Simulation summary

Task: estimate the TASK result for an Al vacancy near the interface of SiO2 on the polar faces of Al0.25Ga0.75N (3.1 Å into the Al0.25Ga0.75N from interface 1, the metal face, (0001), of Al0.25Ga0.75N against SiO2, at a site bonded to 4 N) (remark: one site in one model; the defect moves or rebonds away from this site; a broken-symmetry spin state; the same calculation in HSE06 missed its lab check).
Answer: disproportionation energy U_eff for 2 D^q → D^(q+1) + D^(q−1), q = +1 0.09 eV

Q: What does r²SCAN+rVV10//rev-vdW-DF2 give for the reaction Al(N(CH3)2)2* + ZrF4* → Al(N(CH3)2)2F* + ZrF3* on Al-terminated D023-ZrAl3(110) (remark: the same calculation in rev-vdW-DF2 missed its lab check)?
A: The ΔE‡ from the separately adsorbed reactants is 0.84 eV.

Q: What does HSE06 ΔSCF on r²SCAN+rVV10 geometries give for a surface O atom (bonded to Zn, and to C of the adsorbate; accepting an H bond from O; 0.7 Å above the adsorbate-free surface's top heavy atom) beside intact adsorbed Mo(CO)6 on hydroxylated (0001) slab of wurtzite ZnO (bridging OH: 5.6 nm⁻²) (surface coverage 0.92 nm⁻²) (remark: its lab check passed, but had no case like this; the slab has an unscreened polarization field; the slab's own field lowers the top's lines by roughly 0.2 eV against the substrate's; a bond of the surface opens)?
A: The O 1s BE (vs. E<sub>vac</sub> of the adsorbate-free surface, one-point calibration to experiment) is 534.17 eV and the oxygen 1s core-electron binding energy shift (ΔCEBE) from the same level in the substrate is 1.06 eV.

Task: estimate the ωB97X-D3(BJ) result for the NbH<sub>2</sub>Cl<sub>3</sub> + H<sub>2</sub> → NbH<sub>3</sub>Cl<sub>2</sub> + HCl protolysis transition state in the gas phase (singlet reaction channel).
Answer: length of the Nb-Cl bond being cleaved 2.74 Å, Mayer bond order of the breaking Nb–Cl bond 0.42, length of the breaking H–H bond 1.30 Å, breaking H···H Mayer bond order 0.13, incipient Nb–H bond distance 1.77 Å and Mayer bond order of the forming Nb-H bond 0.79

Task: estimate the r²SCAN ΔSCF on r²SCAN+rVV10 geometries result for a C atom (bonded to O and Co; one of 2 alike) of intact adsorbed CoCp(CO)2 on bare Ge(100) in the p(2×2) buckled-dimer reconstruction (surface coverage 0.78 nm⁻²) (remark: not checked against measurements).
Answer: initial-state part of the C 1s shift (relative to C bonded to O and Co in gaseous CoCp(CO)2) 1.72 eV

Q: What does PBEsol on HSE06 geometries give for Zn on Al's site next to interstitial H in alpha-Al2O3 (R-3c) (charge +2, spin 1, about C1 symmetry, nucleus: O with 3 Al at 1.91 to 2.00 Å, with the most spin)?
A: The Fermi contact hyperfine coupling a<sub>iso</sub> of ¹⁷O is -13.8 MHz, the uniaxial hyperfine constant b of the oxygen-17 nucleus (A∥ = a + 2b) is -42.6 MHz, the oxygen-17 quadrupole coupling constant (QCC) is -7.73 MHz and the Voronoi atomic spin population ρ is 0.602 electrons.

Q: What does rev-vdW-DF2 give for the reaction SiH<sub>3</sub>Cl* → SiH<sub>3</sub>* + Cl* on Si-terminated MnP-type RhSi(011) (axes b < a < c) precovered with 12.6 Si per nm² (in-plane cell area 1.58 nm²) (remark: this method missed its lab check on clean surfaces' barriers; the search may have missed a lower arrangement of the layer; it binds differently on the clean surface; the clean surface's value is doubtful)?
A: The transition-state energy relative to that on the clean surface, both referenced to the gas phase is 0.72 eV.

Task: estimate the rev-vdW-DF2 result for an adlayer of CuCp on Al/Cu-terminated η2-CuAl(001) (axes b < c < a) (1.23 nm² cell).
Answer: work function of the adsorbate-covered surface at 0.8 per nm² 3.84 eV, q<sub>Bader</sub> per adsorbate (average, 0.8 nm⁻²) -0.54 e, work function of the adsorbate-covered surface at 1.6 per nm² 4.08 eV, q<sub>Bader</sub> per adsorbate (average, 1.6 nm⁻²) -0.91 e, work function of the adsorbate-covered surface at 2.4 per nm² 4.05 eV and q<sub>Bader</sub> per adsorbate (average, 2.4 nm⁻²) -0.88 e

Task: estimate the RPBE result for a single Ta adatom on Ru(0001) under 3% of biaxial tension (remark: not checked against measurements).
Answer: minimum activation energy for surface diffusion by hopping 0.473 eV

Task: estimate the r²SCAN result for O-vacancy defect near the interface between SiO<sub>2</sub> and Si(111) (within a-SiO<sub>2</sub>, 0.6 Å beyond interface 1, first shell of 2 Si) (remark: one site in one model; shallow levels aren't counted).
Answer: q for all E<sub>F</sub> within the Si band gap 0.00 e

Q: What does transition-state theory on r²SCAN+rVV10 give for Cu/Ag(110) (single adatom) (remark: this method missed its lab check on barriers)?
A: The hopping rate per path in the second easiest direction at 25 °C is 1.8e-09 s⁻¹, the hopping rate per path in the second easiest direction at 100 °C is 3.3e-05 s⁻¹, the hopping rate per path in the second easiest direction at 250 °C is 2.4 s⁻¹ and the hopping rate per path in the second easiest direction at 400 °C is 1200 s⁻¹.

Task: estimate the DD-PBE0 on HSE06 geometries result for Te on O's site in beta-Ga2O3 (C2/m) (charge +1, spin 1/2, on the O site with 3 Ga at a mean 1.91 Å, about Cs symmetry, nucleus: Ga with 6 O at 1.94 to 2.10 Å, 4.37 Å from the atom with the most spin, mean of 2 alike) (remark: this charge is never the stable one).
Answer: nuclear quadrupole coupling constant (NQCC) of gallium-69 11.6 MHz and Voronoi atomic spin population ρ 0.004 electrons

Task: estimate the HSE result for S substituting for C, plus added H, near the SiO<sub>2</sub>/4H-SiC(11-20) interface (depth 2.2 Å in 4H-SiC, interface 1) (remark: one site in one model; includes a wider rearrangement of the stack; this method missed its lab check).
Answer: E(+2/+1) − E<sub>V</sub> in terms of the 4H-SiC valence band edge 0.10 eV

Task: estimate the harmonic transition-state theory on RPBE//rev-vdW-DF2 result for the loss of one Cl atom from adsorbed RhCl(CO)<sub>2</sub> to the Rh(211) surface, leaving Rh(CO)<sub>2</sub>* and Cl*, at a CH<sub>3</sub> precoverage of 7.5 per nm² (in-plane cell area 1.07 nm²) (remark: the layer rearranges into a higher form than its reference, and a lower one may exist; the barrier may be too high, as the path starts above the reactants' lowest state; the saddle has no imaginary mode on a rigid slab; may be too fast, as any rise to the separated fragments isn't counted; the reactant is unbound in this method, so this means little).
Answer: log10 k<sub>fwd</sub> (s⁻¹) at 200 °C 10.2, log10 k<sub>fwd</sub> (s⁻¹) at 300 °C 10.6 and log10 k<sub>fwd</sub> (s⁻¹) at 400 °C 10.9

Task: estimate the r²SCAN result for near-interfacial V_O defect with one H atom added, a-La<sub>2</sub>O<sub>3</sub> on a-SiO<sub>2</sub> (d<sub>int</sub> = 6.1 Å (in a-La<sub>2</sub>O<sub>3</sub>, from interface #1)) (remark: one site in one model; a nearby site is lower; a lower state of another sort isn't counted; a lower structure may be missing; the passivant doesn't stay bonded at the defect; its depth differs with its charge; not checked against measurements).
Answer: E<sub>reaction</sub> (passivation, H<sub>2</sub> reservoir) at E<sub>F</sub> = E<sub>midgap</sub> of amorphous La<sub>2</sub>O<sub>3</sub>, negative for exothermic -1.02 eV

Task: estimate the GGA-PBEsol result for grain-boundary diffusion of F in the Σ9 (114)[1-10] symmetric tilt boundary of bcc Mo (remark: the same calculation in r2SCAN missed its lab check).
Answer: migration activation energy E<sub>m</sub> of the F interstitial along [1-10] 0.77 eV and migration activation energy E<sub>m</sub> of the F interstitial along [22-1] 3.04 eV

Task: estimate the HSE result for an added O atom (bonded to 4 Ga at 1.98 to 2.11 Å; 1.5 Å into the GaN from the interface at the Ga face (0001) of GaN) at an N vacancy with added O (charge +1; 1.5 Å into the GaN from the interface at the Ga face (0001) of GaN) in a stack of Al<sub>2</sub>O<sub>3</sub>-covered GaN(0001) (remark: one small model of the interface; the glass has partly ordered).
Answer: net charge on O from ground-state IAO population analysis -0.70 e

Q: What does PBE0-D4//rev-vdW-DF2 give for solid Hf(C8H13O3)2(OiPr)2 (C8H13O3 has SMILES CC([O-])=CC(=O)OC(C)(C)C) (molecular crystal, space group C2/c, 2 formula units per primitive cell) (remark: the same calculation in rev-vdW-DF2 missed its lab check on differences between like compounds; melting and decomposition are ignored; this method overstates metal-organics' vapor pressures, on average over tenfold)?
A: The log10 of the vapor pressure in Pa at 25 °C is -0.9.

Task: estimate the HSE result for a complex of an Al dopant on a Si site and a C dopant on a Si site in low quartz (silicon dioxide) (charge-state-specific ground-state geometry) (remark: the supercell may bias an open shell's anisotropy; not checked against measurements).
Answer: ε(0/-1) − E<sub>VBM</sub> at ΔV/V = -1.5% (hydrostatic) 2.120 eV, ε(0/-1) − E<sub>VBM</sub> at ΔV/V = +1.5% (hydrostatic) 2.233 eV, (0/-1) charge transition level above the VBM at -2% biaxial strain in the (001) plane 2.035 eV, (0/-1) charge transition level above the VBM at +2% biaxial strain in the (001) plane 2.312 eV, (0/-1) charge transition level above the VBM at -1% strain under uniaxial stress along [100], most favorable defect orientation 2.148 eV and (0/-1) charge transition level above the VBM at +1% strain under uniaxial stress along [100], most favorable defect orientation 2.184 eV

Task: estimate the r²SCAN result for an N vacancy with added H and F near the interface of Si3N4 on Si(001) (0.1 Å on the silicon side of interface no. 1) (remark: one site in one model; not checked against measurements).
Answer: binding energy (positive if bound) relative to free H and F atoms, charge +1 before and after 9.00 eV, binding energy (positive if bound) relative to free H and F atoms, charge 0 before and after 8.74 eV, binding energy (positive if bound) relative to free H and F atoms, charge -1 before and after 8.28 eV, binding energy (positive if bound) relative to a free H atom and a free F atom (Fermi level at the VBM of Si) 9.00 eV, binding energy (positive if bound) relative to a free H atom and a free F atom (Fermi level at mid-gap of Si) 8.74 eV and binding energy (positive if bound) relative to a free H atom and a free F atom (Fermi level at the CBM of Si) 8.53 eV

Q: What does ωB97M(2) with measured sublimation enthalpies and rev-vdW-DF2's formation energy of the solid give for the reaction MoBr4(g) + 4 SiH3Cl(g) → MoSi2(s) + SiBr4(g) + SiCl4(g) + 6 H2(g) (remark: the same calculation in ωB97M-V missed its lab check)?
A: The enthalpy of reaction at 298 K is -4.80 eV.

Task: estimate the optB88-vdW on rev-vdW-DF2 geometries result for an ordered monolayer of the thiol C12H26S (R-SH → RS* + ½ H2, R = dodecyl) on clean Ta-terminated θ-TaN(0001) (4.48 molecules/nm², 1 per cell) (remark: not checked against measurements; the uncoated surface has a lower, rebuilt form).
Answer: per-molecule reaction energy ΔE<sub>r</sub> (from the uncoated surface and gaseous reactant, ΔE<sub>r</sub> < 0 favorable) -4.23 eV

Q: What does PBEsol at r²SCAN's lattice give for a complex of a P dopant on a N site and the N self-interstitial in gallium(III) nitride (GaN) (defect charge +1, C1 point symmetry)?
A: The average distance between the defect P atom and 2 neighboring N atoms is 1.774 Å and the average distance between the defect N atom and 3 neighboring Ga atoms is 1.912 Å.

Task: estimate the rev-vdW-DF2 result for cyclo[C(CH<sub>2</sub>CH<sub>3</sub>)CH<sub>2</sub>CH<sub>2</sub>CH<sub>2</sub>CH]* → cyclo[C(CH<sub>2</sub>CH<sub>3</sub>)CH<sub>2</sub>CH<sub>2</sub>CHCH]* + H* on Co/Si-terminated CoSi<sub>2</sub>(110).
Answer: C-H separation at the saddle point for the dissociating bond 1.56 Å, ν<sub>imag</sub> of the transition state (magnitude, slab frozen) 759 cm⁻¹, q<sub>Bader</sub>(ads) at the TS -0.73 e and ZPVE correction to the forward barrier height -0.16 eV